Computed values

Task: estimate the DFT-PBEsol result for Sn substitution for Mo at the (112)[1-10] symmetric tilt GB in C11b-type MoSi2 (solute coverage of one atom per 0.82 nm²) (remark: not checked against measurements).
Answer: impurity segregation energy at the most favourable site with respect to a substitutional lattice site in bulk MoSi2 (negative = exothermic) -2.73 eV

Task: estimate the DFT-PBEsol result for S substituting for Mo at the tetragonal MoSi2(110)/N-terminated TiN(111) coincidence interface (0.71 nm² of interface per solute atom, surface cell ratio 4:9, relative rotation 0.1°, residual TiN strain 0.9% / 0.6%) (remark: not checked against measurements; an idealized interface, with no sites tried inside the TiN; the solute relaxes over 1 Å off that site).
Answer: impurity segregation energy at the most favourable site with respect to a substitutional lattice site in bulk MoSi2 (negative = exothermic) -4.38 eV

Q: What does DFT-PBEsol give for Mo substituting for Si at the coincidence interface of tetragonal MoSi2(110) with Si-terminated 3C-SiC(111) (interface supercell with 4:9 surface cells, twist 0.1°, SiC strain components -2% and -2.3%, 1 antisite atom per 0.71 nm²) (remark: not checked against measurements; an idealized interface, with no sites tried inside the SiC)?
A: The impurity segregation energy at the most favourable site with respect to a substitutional lattice site in bulk MoSi2 (negative = exothermic) is -3.51 eV.

Task: estimate the DFT-r2SCAN result for Cl substituting for Si at the coincidence interface of tetragonal MoSi2(110) with Ta-terminated WC-type TaN(0001) (substituting on the most open Si site, one solute atom per 0.71 nm², matched at 4:9 surface cells, rotated by 0.1°, TaN strained by 2.8% and 2.5%) (remark: not checked against measurements; an idealized interface, with no sites tried inside the TaN).
Answer: segregation energy from substitutional solution in the MoSi2 bulk (negative when the solute is bound) -0.64 eV